According to PET-OMAD-S+D3(BJ) (machine-learned potential), Hf2SnS2Se4 in P3m1 (+3% biaxial strain in the (0001) plane) has an energy relative to the unstrained structure of 16.47 meV/atom and a mean in-plane stress (negative in compression) of 3.778 GPa.
According to DFT-r2SCAN, YTlSSe in P-6m2, #187 (-1.2% uniaxial deformation along [0001]) has an energy relative to the unstrained structure of 0.840 meV/atom and a uniaxial stress (tension positive) of -0.810 GPa.
According to GFN1-xTB (tight binding), 8H-silicon carbide in P63mc, #186 ((0001) biaxial strain, ε∥ = +1%, ε⊥ = 0) has an energy relative to the unstrained structure of 3.612 meV/atom and a mean in-plane stress (negative in compression) of 5.022 GPa.
According to DFT-r2SCAN, Zn3TeS2 in I212121 (+3% biaxial strain in the (001) plane, other dimensions held) (remark: doubtful: two programs disagree under PBEsol) has an energy relative to the unstrained structure of 16.90 meV/atom.
At the DFT-r2SCAN level, MgCa2F6 in P-31m, #162 (-3% uniaxial deformation along [0001]) shows an energy relative to the unstrained structure of 1.982 meV/atom and a uniaxial stress (tension positive) of -1.569 GPa.
At the DFT-r2SCAN level, hexagonal diamond silicon ((10-10) biaxial strain, ε = -3%) shows an energy relative to the unstrained structure of 27.26 meV/atom and a mean in-plane stress (negative in compression) of -7.432 GPa.
According to DFT-r2SCAN, YAlN2 in P3m1, #156 (+3% uniaxial deformation along [1-100], cell otherwise fixed) has an energy relative to the unstrained structure of 7.404 meV/atom and a uniaxial stress (tension positive) of 5.603 GPa.
At the GFN1-xTB (tight binding) level, carbon in R-3m, #166 (strained +3.6% in shear between [1-100] and [0001]) shows an energy relative to the unstrained structure of -0.058 meV/atom and a τ_shear of -0.029 GPa.
According to PET-OMat-S (machine-learned potential), RbLaIn2Cl6 in R3, #146 ((10-10) biaxial strain, ε∥ = +1.6%, ε⊥ = 0) (remark: doubtful: it relaxed to a cell whose proportions differ from the given one's by over 8%) has an energy relative to the unstrained structure of 1.284 meV/atom and a mean in-plane stress (negative in compression) of 0.310 GPa.
According to PET-OMat-S (machine-learned potential), Ba3Sr3P3ICl2 in Cm, #8 ((001) biaxial strain, ε∥ = -3.6%, ε⊥ = 0) has an energy relative to the unstrained structure of 21.49 meV/atom and a mean in-plane stress (negative in compression) of -2.893 GPa.
At the r²SCAN+D4 level, TeSe2 in C2/m, #12 (+1% uniaxial deformation along [001]) shows an energy relative to the unstrained structure of 0.345 meV/atom and a uniaxial stress (tension positive) of 0.351 GPa.
At the HSE06+D3 level, O1-nickel dioxide (-1.6% uniaxial deformation along [1-100]) shows an energy relative to the unstrained structure of 3.052 meV/atom and a uniaxial stress (tension positive) of -5.943 GPa.
At the DFT (LDA) level, calcium peroxide in C2/c, #15 (+2% uniaxial deformation along [010]) shows an energy relative to the unstrained structure of 2.030 meV/atom and a uniaxial stress (tension positive) of 2.745 GPa.
At the r²SCAN+rVV10 level, AlSiS in R-3m (+1.5% biaxial strain in the (0001) plane) shows an energy relative to the unstrained structure of 4.723 meV/atom and a mean in-plane stress (negative in compression) of 2.346 GPa.
At the DFT-PBEsol level, Cd3HgZn2Te6 in Cm, #8 ((100) biaxial strain, ε = +3%) shows an energy relative to the unstrained structure of 7.895 meV/atom and a mean in-plane stress (negative in compression) of 1.285 GPa.
According to DFT-r2SCAN, zinc silicate-III in Pnma, #62 ((010) biaxial strain, ε = -0.5%) has an energy relative to the unstrained structure of 0.234 meV/atom and a mean in-plane stress (negative in compression) of -0.615 GPa.
At the r²SCAN+SOC level, KZrF5 in Immm, #71 ((001) biaxial strain, ε = -1.5%) shows an energy relative to the unstrained structure of 3.359 meV/atom and a mean in-plane stress (negative in compression) of -1.861 GPa.
According to DFT-r2SCAN, Cd2Mg2SeTe3 in P3m1, #156 (strained +1.5% in shear between [1-100] and [11-20]) has an energy relative to the unstrained structure of 0.316 meV/atom and a τ_shear of 0.207 GPa.
At the DFT-r2SCAN level, SnSi3 in Cm (+1.5% biaxial strain in the (001) plane) shows an energy relative to the unstrained structure of 5.144 meV/atom and a mean in-plane stress (negative in compression) of 2.303 GPa.
According to DFT-r2SCAN, B3NP2 in Imm2, #44 (+3.6% uniaxial deformation along [001]) has an energy relative to the unstrained structure of 15.39 meV/atom and a uniaxial stress (tension positive) of 14.57 GPa.
According to PET-OMAD-S (machine-learned potential), LuMgNO in P4/mmm, #123 ((110) biaxial strain, ε∥ = +3%, ε⊥ = 0) has an energy relative to the unstrained structure of 23.20 meV/atom and a mean in-plane stress (negative in compression) of 10.03 GPa.
According to DFT-PBEsol, Al4NP2As in Pmm2, #25 (+0.5% uniaxial deformation along [001]) has an energy relative to the unstrained structure of 0.093 meV/atom and a uniaxial stress (tension positive) of 0.355 GPa.
At the DFT-r2SCAN level, Ag3TiF7 in R3m, #160 (+2% uniaxial deformation along [11-20]) shows an energy relative to the unstrained structure of 0.692 meV/atom and a uniaxial stress (tension positive) of 0.809 GPa.
At the DFT (LDA) level, CsRbCaCl4 in I4mm (-1.2% biaxial strain in the (001) plane) shows an energy relative to the unstrained structure of 1.833 meV/atom and a mean in-plane stress (negative in compression) of -0.813 GPa.
According to DFT (LDA), ZrTiTe4 in P2/m, #10 (strained +1.8% in shear between [010] and [100]) has an energy relative to the unstrained structure of 0.597 meV/atom and a τ_shear of 0.387 GPa.
At the r²SCAN+D3(BJ) level, W3MoS4Te4 in P3m1, #156 ((0001) biaxial strain, ε = -3%) shows an energy relative to the unstrained structure of 28.52 meV/atom and a mean in-plane stress (negative in compression) of -7.484 GPa.
At the PET-OMAD-S (machine-learned potential) level, Ca2Sn3O8 in C2/m, #12 (+2% uniaxial deformation along [010], cell otherwise fixed) shows an energy relative to the unstrained structure of 3.606 meV/atom and a uniaxial stress (tension positive) of 4.053 GPa.
At the mBEEF level, cadmoselite (cadmium selenide) (strained +1.12% in shear between [1-100] and [0001]) shows an energy relative to the unstrained structure of 0.185 meV/atom and a τ_shear of 0.161 GPa.
At the DFT-r2SCAN level, niobium in Fddd, #70 ((010) biaxial strain, ε = +1.5%) (remark: doubtful) shows an energy relative to the unstrained structure of 4.482 meV/atom.
At the GFN1-xTB (tight binding) level, brookite titanium dioxide (+0.8% uniaxial deformation along [001]) shows an energy relative to the unstrained structure of 0.368 meV/atom and a uniaxial stress (tension positive) of 1.524 GPa.
According to DFT (LDA), Pb2CdI6 in P-31m, #162 ((0001) biaxial strain, ε = -0.75%) has an energy relative to the unstrained structure of 0.496 meV/atom and a mean in-plane stress (negative in compression) of -0.282 GPa.
At the PET-OMat-S (machine-learned potential) level, Al3NPAs in Imm2, #44 ((001) biaxial strain, ε = -3%) shows an energy relative to the unstrained structure of 13.78 meV/atom and a mean in-plane stress (negative in compression) of -4.121 GPa.